Simulation summary

crystal & symmetry & theory & cell volume per atom [Å3/atom] \\
\hline
CsRb2Li3Sb2 & #166 & r²SCAN & 37.3 \\